Simulation summary

HSE06 on r2SCAN geometries run on amorphous InGaZnO4, H atom (of a hydroxyl; nearest O at 0.980 and 1.81 Å; its O has Zn at 1.96 Å (which has 4 O), Ga at 2.01 Å (4 O)) at interstitial H (charge -1; as a hydroxyl; nearest metals Ga at 2.6 Å, Zn at 2.6 Å, Zn at 2.7 Å, In at 3.0 Å and Ga at 3.2 Å) (remark: such values missed their lab check, which had only other elements; a learned potential made the glass; it may ionize in a larger cell; metals trap two of the electrons, and in HSE06 such forms are almost never as stable as charge +1; includes a lasting rearrangement of the glass) finished: C_Q(²H) = 0.246 MHz, electric-field-gradient (EFG) asymmetry η = 0.07
r²SCAN run on amorphous 1:1:2 indium-gallium-zinc oxide, H atom (of a hydroxyl; nearest O at 0.967 and 2.74 Å; its O has Zn at 1.94 Å (which has 4 O), Zn at 2.14 Å (5 O), Zn at 2.16 Å (4 O)) at interstitial H (charge +1; as a hydroxyl; nearest metals Zn at 2.5 Å, Zn at 2.6 Å, Zn at 2.6 Å, Zn at 2.9 Å and Zn at 3.0 Å) (remark: such values missed their lab check, which had only other elements; a learned potential made the glass; includes a lasting rearrangement of the glass) finished: C_Q(²H) = 0.299 MHz, electric-field-gradient (EFG) asymmetry η = 0.03
LAK on r2SCAN geometries run on amorphous 1:3:6 indium-gallium-zinc oxide, H atom (neighbours Ga at 1.55 Å (which has 3 O); nearest O at 2.50 and 2.67 Å) at an O vacancy holding one H (charge +1; as H on metal; the missing O was bonded to 2 Ga and 1 Zn; nearest metals Ga at 1.8 Å, Zn at 2.3 Å, Ga at 2.3 Å, Zn at 3.1 Å and Ga at 3.1 Å) (remark: such values missed their lab check, which had only other elements; a learned potential made the glass) finished: C_Q(²H) = 0.093 MHz, electric-field-gradient (EFG) asymmetry η = 0.03
LAK on r2SCAN geometries run on In2O3 in the amorphous state, H atom (of a hydroxyl; nearest O at 0.986 and 1.91 Å; its O has In at 2.23 Å (which has 6 O), In at 2.28 Å (6 O), In at 2.29 Å (6 O)) at interstitial H (charge +1; as a hydroxyl; nearest metals In at 2.9 Å, In at 2.9 Å, In at 2.9 Å, In at 3.1 Å and In at 3.1 Å) (remark: such values missed their lab check, which had only other elements; a learned potential made the glass) finished: C_Q(²H) = 0.232 MHz, electric-field-gradient (EFG) asymmetry η = 0.02
LAK on r2SCAN geometries run on amorphous 4:2:3 indium-gallium-zinc oxide, H atom (of a hydroxyl; nearest O at 0.999 and 1.67 Å; its O has Ga at 1.87 Å (which has 4 O), Zn at 1.96 Å (4 O)) at interstitial H (charge -1; as a hydroxyl; nearest metals Ga at 2.4 Å, Zn at 2.6 Å, Zn at 2.8 Å, In at 2.9 Å and Ga at 3.0 Å) (remark: such values missed their lab check, which had only other elements; a learned potential made the glass; metals trap two of the electrons, and in HSE06 such forms are almost never as stable as charge +1) finished: C_Q(²H) = 0.193 MHz, electric-field-gradient (EFG) asymmetry η = 0.10
r²SCAN run on amorphous ternary oxide containing gallium and zinc in a mole ratio of 5 to 1, H atom (neighbours Ga at 1.57 Å (which has 3 O), Ga at 2.10 Å (4 O); nearest O at 2.46 and 2.71 Å) at interstitial H (charge -1; as H on metal; nearest metals Ga at 1.6 Å, Ga at 2.1 Å, Ga at 3.0 Å, Ga at 3.1 Å and Zn at 3.3 Å) (remark: such values missed their lab check, which had only other elements; a learned potential made the glass; usually not the lowest form at this charge; includes a lasting rearrangement of the glass) finished: C_Q(²H) = 0.073 MHz, electric-field-gradient (EFG) asymmetry η = 0.24
HSE06 on r2SCAN geometries run on amorphous 3:1:2 indium-gallium-zinc oxide, H atom (of a hydroxyl; nearest O at 0.977 and 3.05 Å; its O has Ga at 1.89 Å (which has 4 O), In at 2.13 Å (5 O)) at interstitial H (charge -1; as a hydroxyl; nearest metals Ga at 2.4 Å, In at 2.6 Å, In at 2.7 Å, Zn at 3.3 Å and In at 3.6 Å) (remark: such values missed their lab check, which had only other elements; a learned potential made the glass; it may ionize in a larger cell; metals trap two of the electrons, and in HSE06 such forms are almost never as stable as charge +1) finished: C_Q(²H) = 0.267 MHz, electric-field-gradient (EFG) asymmetry η = 0.10
LAK on r2SCAN geometries run on amorphous 2:2:1 indium-gallium-zinc oxide, H atom (of a hydroxyl; nearest O at 0.997 and 1.73 Å; its O has Ga at 1.87 Å (which has 4 O), Ga at 2.05 Å (5 O)) at interstitial H (charge +1; as a hydroxyl; nearest metals Ga at 2.2 Å, Ga at 2.5 Å, Ga at 2.7 Å, In at 2.8 Å and Ga at 3.3 Å) (remark: such values missed their lab check, which had only other elements; a learned potential made the glass) finished: C_Q(²H) = 0.203 MHz, electric-field-gradient (EFG) asymmetry η = 0.08
HSE06 on r2SCAN geometries run on amorphous In-Ga-Zn oxide (In:Ga:Zn = 2:1:1), H atom (neighbours In at 1.79 Å (which has 4 O), In at 2.02 Å (5 O); nearest O at 2.39 and 2.69 Å) at an O vacancy holding two H (charge 0; as two H on metals; the missing O was bonded to 4 In; nearest metals In at 1.9 Å, In at 2.4 Å, In at 2.6 Å, In at 3.5 Å and In at 3.6 Å) (remark: such values missed their lab check, which had only other elements; a learned potential made the glass; includes a lasting rearrangement of the glass) finished: C_Q(²H) = 0.046 MHz, electric-field-gradient (EFG) asymmetry η = 0.64
r²SCAN run on amorphous ternary oxide containing indium and zinc in a mole ratio of 1 to 1, H atom (of a hydroxyl; nearest O at 1.024 and 1.47 Å; its O has Zn at 1.97 Å (which has 4 O), Zn at 2.06 Å (4 O), Zn at 2.46 Å (5 O)) at interstitial H (charge +1; as a hydroxyl; nearest metals Zn at 2.2 Å, Zn at 2.3 Å, In at 2.4 Å, Zn at 2.8 Å and In at 2.9 Å) (remark: such values missed their lab check, which had only other elements; a learned potential made the glass) finished: C_Q(²H) = 0.139 MHz, electric-field-gradient (EFG) asymmetry η = 0.05
LAK on r2SCAN geometries run on amorphous ternary oxide containing indium and zinc in a mole ratio of 1 to 2, H atom (of a hydroxyl; nearest O at 1.030 and 1.49 Å; its O has Zn at 1.95 Å (which has 4 O), Zn at 1.99 Å (4 O), Zn at 2.04 Å (4 O)) at interstitial H (charge +1; as a hydroxyl; nearest metals Zn at 2.4 Å, Zn at 2.6 Å, Zn at 2.6 Å, Zn at 2.6 Å and Zn at 2.7 Å) (remark: such values missed their lab check, which had only other elements; a learned potential made the glass; the structure isn't a minimum in HSE06) finished: C_Q(²H) = 0.129 MHz, electric-field-gradient (EFG) asymmetry η = 0.03
LAK on r2SCAN geometries run on amorphous 2:3:1 indium-gallium-zinc oxide, H atom (neighbours Ga at 1.60 Å (which has 3 O), In at 1.89 Å (5 O); nearest O at 2.53 and 2.63 Å) at an O vacancy holding one H (charge +1; as H on metal; the missing O was bonded to 2 In and 1 Ga; nearest metals Ga at 1.7 Å, In at 2.1 Å, In at 3.3 Å, In at 3.5 Å and Ga at 3.6 Å) (remark: such values missed their lab check, which had only other elements; a learned potential made the glass) finished: C_Q(²H) = 0.099 MHz, electric-field-gradient (EFG) asymmetry η = 0.14